First-principles data

1. NH$_2$* → NH* + H* on Co/Si-terminated CoSi$_2$(110): r2SCAN+rVV10//rev-vdW-DF2 (remark: not checked against measurements) reaction energy (each species adsorbed separately) 0.04 eV